Calculated properties

RhBaSb in P2$_{1}$/c, #14
functional: r2SCAN+rVV10
average Ba Bader charge: 1.25 e
average Rh Bader charge: -0.86 e
average Sb Bader charge: -0.39 e

Y$_{7}$SiSe$_{5}$ in Cmcm, #63
functional: r²SCAN
average Y Bader charge: 1.54 e
average Si Bader charge: -2.54 e
average Se Bader charge: -1.65 e

UInCl$_{4}$ in C2/c, #15
functional: r2SCAN+U
average In Bader charge: 0.81 e
average U Bader charge: 2.15 e
average Cl Bader charge: -0.74 e

Sn$_{4}$PdIr in P4/mmm, #123
functional: r²SCAN
average Ir Bader charge: -1.32 e
average Pd Bader charge: -0.90 e
average Sn Bader charge: 0.55 e

Zr4NbAl3 in C2/m
functional: r²SCAN
average Zr Bader charge: 0.86 e
average Nb Bader charge: -0.05 e
average Al Bader charge: -1.14 e

Pd$_{4}$Ca$_{2}$GeSi$_{3}$ in P$\bar{4}$m2, #115
functional: r²SCAN
average Ca Bader charge: 1.43 e
average Pd Bader charge: -0.95 e
average Ge Bader charge: 0.07 e
average Si Bader charge: 0.28 e

Yb4Os7Ge6 in Im-3m
functional: r²SCAN
average Yb Bader charge: 1.49 e
average Os Bader charge: -0.69 e
average Ge Bader charge: -0.19 e

CoLiCsSe$_{2}$ in I$\bar{4}$m2, #119
functional: r2SCAN+rVV10
average Cs Bader charge: 0.79 e
average Li Bader charge: 0.87 e
average Co Bader charge: 0.72 e
average Se Bader charge: -1.18 e

SrSbO$_{2}$Br in Cmcm, #63
functional: r²SCAN
average Sr Bader charge: 1.63 e
average Sb Bader charge: 1.87 e
average O Bader charge: -1.35 e
average Br Bader charge: -0.80 e

Ag$_{2}$Pd$_{3}$Sb$_{2}$ in R$\bar{3}$m, #166
functional: r²SCAN
average Pd Bader charge: -0.32 e
average Ag Bader charge: 0.08 e
average Sb Bader charge: 0.40 e

CaPdB$_{2}$O$_{6}$ in R$\bar{3}$, #148
functional: r²SCAN
average Ca Bader charge: 1.66 e
average Pd Bader charge: 1.61 e
average B Bader charge: 2.41 e
average O Bader charge: -1.35 e

LiPb2B5O10 in P21/m
functional: r²SCAN
average Li Bader charge: 0.90 e
average Pb Bader charge: 1.49 e
average B Bader charge: 2.42 e
average O Bader charge: -1.60 e

YRhPtZn in F-43m
functional: r²SCAN
average Y Bader charge: 1.70 e
average Rh Bader charge: -0.76 e
average Pt Bader charge: -1.27 e
average Zn Bader charge: 0.33 e

C20H40Cl2CoN8O6 in P-1
functional: r2SCAN+rVV10
average N Bader charge: -1.32 e
average H Bader charge: 0.23 e
average Co Bader charge: 1.40 e
average C Bader charge: 0.44 e
average O Bader charge: -1.25 e
average Cl Bader charge: -0.77 e

Hg$_{5}$RbBr$_{11}$ in C2/m, #12
functional: r2SCAN+rVV10
average Rb Bader charge: 0.87 e
average Hg Bader charge: 0.71 e
average Br Bader charge: -0.40 e

Al$_{5}$La$_{4}$Br$_{2}$ in Cmmm, #65
functional: r²SCAN
average La Bader charge: 1.40 e
average Al Bader charge: -0.79 e
average Br Bader charge: -0.82 e

CoCrO$_{4}$·H$_{2}$O in C2/c, #15
functional: r2SCAN+U
average Co Bader charge: 1.51 e
average Cr Bader charge: 2.21 e
average O Bader charge: -1.00 e
average H Bader charge: 0.65 e

La$_{4}$GeS$_{3}$ in I4/mmm, #139
functional: r2SCAN+rVV10
average La Bader charge: 1.59 e
average Ge Bader charge: -1.85 e
average S Bader charge: -1.51 e

Ba2GaSi3 in Fmmm
functional: r²SCAN
average Ba Bader charge: 1.13 e
average Ga Bader charge: -0.34 e
average Si Bader charge: -0.64 e

CrTi$_{2}$ in Cmcm, #63
functional: r²SCAN
average Ti Bader charge: 0.52 e
average Cr Bader charge: -1.04 e

Fr2VSe2S in C2/m
functional: r2SCAN+rVV10
average Fr Bader charge: 0.81 e
average V Bader charge: 1.43 e
average Se Bader charge: -1.01 e
average S Bader charge: -1.03 e

U$_{3}$Tl$_{2}$NaSe$_{8}$ in R3m, #160
functional: r2SCAN+rVV10
average Na Bader charge: 0.87 e
average Tl Bader charge: 0.57 e
average U Bader charge: 1.99 e
average Se Bader charge: -1.00 e

Ga$_{2}$CuAsSe$_{2}$ in I$\bar{4}$m2, #119
functional: r²SCAN
average Cu Bader charge: 0.41 e
average Ga Bader charge: 0.91 e
average As Bader charge: -0.75 e
average Se Bader charge: -0.74 e

RhCo$_{3}$Zr$_{4}$ in R$\bar{3}$m, #166
functional: r²SCAN
average Zr Bader charge: 1.41 e
average Co Bader charge: -1.23 e
average Rh Bader charge: -1.95 e